According to transition-state theory on optB88-vdW//r2SCAN+rVV10, the reaction HfCl4 → HfCl3* + Cl* on amorphous Al2O3 with a surface F density of 7.2 nm⁻² (1.11 nm² supercell, gas pressure 10 Pa) (remark: r2SCAN+rVV10 missed its lab check on sticking probabilities; an unconfirmed saddle; includes a rearrangement of the surface; one patch of a glass that a learned potential made; the slab has a lower form; with estimated vibrations) has a Arrhenius activation energy of the reaction from the adsorbed state (250 °C) of 0.20 eV and a log10 of the rate constant of the reaction from the adsorbed state in s⁻¹ (250 °C) of 11.5.

According to transition-state theory on r2SCAN+rVV10, dicarbonyl(methylcyclopentadienyl)(nitrosyl)molybdenum adsorbed on a full inhibitor layer of bis(dimethylamino)dimethylsilane (bound by SiMe2(NMe2)2 → SiC4H12N* + C2H6N*; 1.1 per nm²) on TiN(100) (clean surface) (in-plane cell area 1.78 nm²) (remark: not checked against measurements; it binds more strongly between the inhibitors; with estimated vibrations) has a log10 of the rate constant of molecular desorption in s⁻¹ (150 °C) of 2.4.

At the r2SCAN+rVV10 level, the reaction O-H* + Cu(hfac)2 → O-Cu(hfac)* + Hhfac (Cu(hfac)2 = bis(hexafluoroacetylacetonato)copper) at a full inhibitor layer of (dimethylamino)trimethylsilane (bound by SiMe3(NMe2) + H* → SiC3H9* + C2H7N; 2.8 per nm²), less one molecule per cell, on amorphous SiO2 with 4.1 OH per nm² (1.45 nm² cell) (remark: not checked against measurements; an unconfirmed saddle; one patch of a glass that a learned potential made; the slab has a lower form) shows a transition-state energy (relative to the separated reactants) of 0.25 eV, an activation barrier (from the adsorbed state) of 1.25 eV and a shift of the transition-state energy by the inhibitor (inhibited less uninhibited surface, each at its best site) of 0.68 eV.

According to transition-state theory on HSE06-D3(BJ)//r2SCAN+rVV10, HfCl4 adsorbed on amorphous HfO2 with a surface F density of 6.7 nm⁻² (in-plane cell area 1.19 nm²) (remark: not checked against measurements; includes a rearrangement of the surface; one patch of a glass that a learned potential made; the slab has a lower form) has a Arrhenius activation energy of molecular desorption (250 °C) of 1.95 eV, a log10 of the rate constant of molecular desorption in s⁻¹ (150 °C) of -5.6, a log10 of the rate constant of molecular desorption in s⁻¹ (250 °C) of -1.1, a log10 of the rate constant of molecular desorption in s⁻¹ (350 °C) of 1.8 and a log10 of the rate constant of molecular desorption in s⁻¹ (450 °C) of 4.0.

At the transition-state theory on r2SCAN+rVV10 level, the reaction [C4H9S]* + Zr(NMe2)4 → NMe2* + [C4H9S]Zr(NMe2)3 (Zr(NMe2)4 = tetrakis(dimethylamido)zirconium) at a full inhibitor layer of butanethiol (bound by BuSH → C4H9S* + ½ H2; 6.1 per nm²), less one molecule per cell, on bare W(110) (1.48 nm² cell, gas at 10 Pa) (remark: not checked against measurements; from a constrained structure, not a true saddle; the reference layer relaxed to a lower form; with estimated vibrations) shows a log10 of the prefactor of the reaction from the adsorbed state in s⁻¹ (250 °C) of 8.0 and a log10 of the rate constant of the reaction from the adsorbed state in s⁻¹ (250 °C) of -39.0.

According to transition-state theory on r2SCAN+rVV10, the reaction Si-H* + SnCl4 → Si-SnCl3* + HCl on Si(100)-(2×1) with H-Si-Si-H surface dimers (one H per dimer atom) (1.18 nm² supercell, gas pressure 10 Pa) (remark: this method missed its lab check on sticking probabilities; an approximate top, which may be no true saddle) has a log10 of the prefactor of the reaction from the adsorbed state in s⁻¹ (250 °C) of 12.8 and a log10 of the rate constant of the reaction from the adsorbed state in s⁻¹ (250 °C) of 1.9.

At the transition-state theory on optB88-vdW//r2SCAN+rVV10 level, tetrakis(tert-butoxo)hafnium adsorbed on a full inhibitor layer of (dimethylamino)trimethylsilane (bound by SiMe3(NMe2) → SiC5H14N* + ½ H2; 1.9 per nm²) on clean Ru(0001) surface (1.57 nm² supercell, gas pressure 10 Pa) (remark: not checked against measurements; with estimated vibrations) shows a log10 of the equilibrium fractional coverage by the intact molecule, ignoring reactions (250 °C) of -8.0.

According to transition-state theory on optB88-vdW//r2SCAN+rVV10, the reaction Mo(CO)3(cht·H)* + H2 → MoH(CO)3(cht·H)* + H* (with that H on an atom that held the fragment) on amorphous WO3 with 4.1 OH per nm² (a model of tungsten's native oxide), carrying the product of O-H* + Mo(cht)(CO)3 → O-Mo(CO)3(cht·H)* (1.46 nm² supercell, gas pressure 10 Pa) (remark: not checked against measurements; a by-product's leaving isn't counted; a lower path may exist; a product has no bond to the surface, and might desorb; an unconfirmed saddle; one patch of a glass that a learned potential made; other bonds change too; the precursor's own reaction is doubtful; the product can fall back, so it assumes a further step that takes 1 s; with estimated vibrations) has a log10 of the net rate per site in s⁻¹, ignoring competing reactions (150 °C) of -14.2, a log10 of the net rate per site in s⁻¹, ignoring competing reactions (250 °C) of -13.7, a log10 of the net rate per site in s⁻¹, ignoring competing reactions (350 °C) of -13.4 and a log10 of the net rate per site in s⁻¹, ignoring competing reactions (450 °C) of -13.2.

At the transition-state theory on r2SCAN+rVV10 level, tetrakis(dimethylamido)hafnium adsorbed on a full inhibitor layer of butylphosphonic acid (bound by BuPO3H2 → PC4H10O3* + H*; 2.8 per nm²) on native oxide of Co metal (wurtzite CoO(0001) model, 5.7 bridging OH groups per nm²) (in-plane cell area 1.40 nm²) (remark: not checked against measurements; with estimated vibrations) shows a Arrhenius activation energy of molecular desorption (250 °C) of 0.87 eV, a log10 of the prefactor of molecular desorption in s⁻¹ (250 °C) of 19.1, a log10 of the rate constant of molecular desorption in s⁻¹ (150 °C) of 8.8, a log10 of the rate constant of molecular desorption in s⁻¹ (250 °C) of 10.8 and a log10 of the rate constant of molecular desorption in s⁻¹ (350 °C) of 12.1.

At the optB88-vdW//r2SCAN+rVV10 level, the reaction HfCp2Me2 → HfC11H13* + CH3* (HfCp2Me2 = bis(cyclopentadienyl)dimethylhafnium) at a full inhibitor layer of acetylacetone (enol) (bound by Hacac → C5H7O2* + ½ H2; 2.7 per nm²), less one molecule per cell, on clean Cu(111) surface (in-plane cell area 1.48 nm²) (remark: not checked against measurements; the inhibitors move aside, over an unknown barrier) shows a reaction energy (from the separated reactants to the adsorbed products) of -0.47 eV.

At the rev-vdW-DF2//r2SCAN+rVV10 level, Mo(CO)6 adsorbed on Co(0001), with a full layer of H in fcc hollows (0.84 nm² cell) (remark: not checked against measurements) shows a molecular adsorption energy (negative if bound) of -0.35 eV.

At the transition-state theory on rev-vdW-DF2//r2SCAN+rVV10 level, the reaction RuO3(OH)* + H2 → (RuO3(OH)·H2)* (with its H-H bond parted) on disordered RuO2 layer on Ru(0001), with 3.8 OH per nm² (a model of ruthenium's native oxide), carrying the product of O-H* + RuO4 → O-RuO3(OH)* (1.57 nm² supercell, gas pressure 10 Pa) (remark: not checked against measurements; its electronic state is in doubt; one patch of a glass that a learned potential made; the reference surface relaxed to a lower form; the surface rearranged as it relaxed) shows a Arrhenius activation energy of the reaction from the adsorbed state (250 °C) of 0.81 eV, a log10 of the rate constant of the reaction from the adsorbed state in s⁻¹ (250 °C) of 4.7, a log10 of the reverse rate constant in s⁻¹ (250 °C) of -9.8 and a log10 of the reaction probability per collision (250 °C) of -11.4.

At the optB88-vdW//r2SCAN+rVV10 level, the reaction MoO2Cl2 → MoO2Cl* + Cl* at a full inhibitor layer of (dimethylamino)trimethylsilane (bound by SiMe3(NMe2) → SiC3H9* + C2H6N*; 1.1 per nm²) on Mo(110), with half a layer of O in threefold hollows (2×1) (1.82 nm² cell) (remark: not checked against measurements; the inhibitors move aside, over an unknown barrier) shows a reaction energy (from the separated reactants to the adsorbed products) of -2.26 eV.

At the transition-state theory on rev-vdW-DF2//r2SCAN+rVV10 level, the reaction O-H* + Ru(EtCp)2 → O-Ru(EtCp)* + EtCpH (Ru(EtCp)2 = bis(ethylcyclopentadienyl)ruthenium) at a full inhibitor layer of aniline (bound by aniline + OH* → C6H6N* + H2O; 2.7 per nm²) on amorphous MoO3 with 4.1 × 10¹⁴ OH/cm² (model of Mo native oxide) (1.46 nm² supercell, gas pressure 10 Pa) (remark: not checked against measurements; a higher saddle may lie on the way; a surface atom is drawn up, over an unknown barrier; no saddle was found; one patch of a glass that a learned potential made; the products lie above the transition state; with estimated vibrations) shows a log10 of the net rate per site in s⁻¹, ignoring competing reactions (150 °C) of -15.2, a log10 of the net rate per site in s⁻¹, ignoring competing reactions (250 °C) of -11.4 and a log10 of the net rate per site in s⁻¹, ignoring competing reactions (350 °C) of -8.9.

At the r2SCAN+rVV10 level, the reaction MoCl5 → MoCl4* + Cl* at a full inhibitor layer of butanethiol (bound by BuSH → C4H9S* + H*; 4.4 per nm²), less one molecule per cell, on bare (010) surface plane of NiSi (Pnma indexing, shortest cell edge along b) (in-plane cell area 1.13 nm²) (remark: an unconfirmed saddle; the reference layer relaxed to a lower form; the slab has a lower form) shows a reacting Mo-Cl distance at the transition state of 3.31 Å, a reacting Mo-Si distance at the transition state of 3.44 Å and a reacting Cl-Si distance at the transition state of 2.94 Å.